Calculated properties

a mean-field microkinetic model on optB88-vdW//rev-vdW-DF2 (worse than guessing on published processes) predicts that thermal ALD of Ti5Si3 on Si/Ti-terminated Ti5Si3(0001) from Ti(C6H6)2, then SiH4 (doses: 10 Pa for 2 s then 100 Pa for 10 s, with 5 s purges) (remark: this model missed its lab check; growth from the precursor alone may be false; the model has no sink for the precursor's carbon, so any that stays limits growth; no growth of Ti5Si3, with solid SiC favoured; that may be false, as this functional puts deposition too far uphill) has a net Si GPC at 300 °C of 0.00 atoms/nm², a net Ti GPC at 300 °C of 0.00 atoms/nm², a net Si GPC at 400 °C of 0.00 atoms/nm² and a net Ti GPC at 400 °C of 0.00 atoms/nm². a mean-field microkinetic model on optB88-vdW//rev-vdW-DF2 (worse than guessing on published processes) gives thermal TiSi2 ALD on Si-terminated C49-TiSi2(021) (a < c < b) using TiCl4/SiH3CH3 cycles (doses: 10 Pa for 2 s then 100 Pa for 10 s, with 5 s purges) (remark: this model missed its lab check; saturation is unsure, as dense layers rebuild the surface; no growth of TiSi2, with solid SiC favoured; that may be false, as this functional puts deposition too far uphill) a net Si GPC at 100 °C of 0.00 atoms/nm², a net Ti GPC at 100 °C of 0.00 atoms/nm², a net Si GPC at 200 °C of 0.0073 atoms/nm² and a net Ti GPC at 200 °C of 0.00 atoms/nm². a mean-field microkinetic model on r2SCAN+rVV10//rev-vdW-DF2 (worse than guessing on published processes) predicts that thermal ALD of WSi2 on Si-terminated tetragonal WSi2(112) from WCl5, then SiH3N(CH3)2 (doses: 10 Pa for 2 s then 100 Pa for 10 s, with 5 s purges) (remark: this model missed its lab check; some by-products' volatility is assumed; saturation is unsure, as dense layers rebuild the surface; no growth of WSi2; that may be false, as this functional puts deposition too far uphill; the amount may depend on the film's assumed reach) has a net Si GPC at 300 °C of 0.087 atoms/nm² and a net W GPC at 300 °C of 0.043 atoms/nm². a mean-field microkinetic model on optB88-vdW//rev-vdW-DF2 (worse than guessing on published processes) gives thermal ALD of ZrSi2 on Si-terminated ZrSi2(021) (axes c < a < b) from ZrCp2Cl2, then SiCl4, then H2 (doses: 10 Pa for 2 s then 100 Pa for 10 s then 100 Pa for 10 s, with 5 s purges) (remark: this model missed its lab check; the model has no sink for the precursor's carbon, so any that stays limits growth; no growth of ZrSi2, with solid SiC favoured; that may be false, as this functional puts deposition too far uphill) a net Si GPC at 100 °C of 0.00 atoms/nm², a net Zr GPC at 100 °C of 0.00 atoms/nm², a net Si GPC at 400 °C of 0.099 atoms/nm² and a net Zr GPC at 400 °C of 0.050 atoms/nm². a mean-field microkinetic model on r2SCAN+rVV10//rev-vdW-DF2 (worse than guessing on published processes) predicts that the CoCp(CO)2/SiHCl3/H2 thermal ALD process for CoSi on Co/Si-terminated CoSi(100) (doses: 10 Pa for 2 s then 100 Pa for 10 s then 100 Pa for 10 s, with 5 s purges) (remark: this model missed its lab check; growth from the precursor alone may be false; the model has no sink for the precursor's carbon, so any that stays limits growth; some by-products' volatility is assumed; the slab's lower magnetic state isn't used; no growth of CoSi; that may be false, as this functional puts deposition too far uphill; the amount may depend on the film's assumed reach) has a net Si GPC at 100 °C of 0.018 atoms/nm². a mean-field microkinetic model on optB88-vdW//rev-vdW-DF2 (worse than guessing on published processes) gives thermal ALD of TiSi on Si-terminated TiSi(210) (axes b < c < a) from Ti(N(CH3)2)3Cp, then Si2Cl6, then H2 (doses: 10 Pa for 2 s then 100 Pa for 10 s then 100 Pa for 10 s, with 5 s purges) (remark: this model missed its lab check; the model has no sink for the precursor's carbon, so any that stays limits growth; some by-products' volatility is assumed; etching, with solid TiN favoured; that may be false, as this functional puts deposition too far uphill; etching may be this functional's error) a net Si GPC at 400 °C of -0.29 atoms/nm² and a net Ti GPC at 400 °C of -0.29 atoms/nm².